Computed values

crystal, symmetry, functional, m_e* [mₑ]
ordered In0.8Al0.2P0.8As0.2, "Imm2, no. 44", LDA, 0.05
ordered Zn0.5Cd0.5N6, "P1, no. 1", MGGAC, 1.25